Calculated properties

At the OFR2 level, orthorhombic PtNi<sub>3</sub>Ta<sub>6</sub> (space group Amm2, #38) (remark: doubtful: it includes the strain energy of another functional's geometry) shows a mixing energy relative to Ta<sub>3</sub>Ni<sub>2</sub> and Ta<sub>3</sub>Pt<sub>2</sub> in the I4/mmm structure of 0.954 meV per atom.